At the r²SCAN level, SrAu2SnSe4 in I222 shows an average volume per atom of 29 Å³/atom.